## GaBAs2 (Fmm2), neutral Ga-on-B antisite (site 1 of 2), 32-atom cell
DFT-HSE06 results
calculated widest DOS gap near the Fermi level EF: 1.261 eV
calculated HOMO-LUMO energy gap ΔEHL: 1.261 eV

## CrPO5 (P4/n), sheet, 1 layer
r²SCAN+rVV10 results
cleaving energy: 0.41 J/m^2

## Ni5GeSi (#123), Ga_Ge center, 1 in 4
DFT (LDA) results
remark: doubtful: it includes the strain energy of another functional's geometry
energy of substitution: -0.16 eV

## Mg5YPt (#63)
mBEEF results
average DOS within approximately ±0.4 eV of the Fermi level: 0.464 states/eV per atom

## Zr2WMoS8 (#6), neutral Va_S center (site 2 of 8), 24-atom cell
HSE06+D3(BJ) results
average DOS within approximately ±0.4 eV of the Fermi level: 0.269 states/eV per atom

## VW4Si3 (#140), (101)-oriented surface, 10.7 Å film
HSE12s results
calculated electronic band gap: 0.00 eV

## TaMoSe4 (#51), two-dimensional (2D) nanosheet, 1 layer
HSE06+D3(BJ) results
average DOS within approximately ±0.2 eV of the Fermi level: 0.382 states/eV per atom

## La4Ag2O (#139)
DFT-HSE06 results
average DOS within approximately ±0.4 eV of the Fermi level: 0.702 states/eV per atom

## CaIrSn (#129), (100)-oriented surface, 4.4 Å film
DFT (LDA) results
remark: doubtful: it includes the strain energy of another functional's geometry
surface energy γ: 1.26 J/m^2

## TiAl2 (#59), neutral Al_Ti center, 24-atom cell, Al-rich
DFT-PBEsol results
energy of formation: -0.46 eV

## HfZrN (#156), (11-20)-oriented surface, 14.5 Å film
mBEEF results
workfunction: 3.08 eV

## K3F2Br (Immm)
SevenNet-0 (machine-learned potential) results
mean atomic volume: 26.5 A^3/atom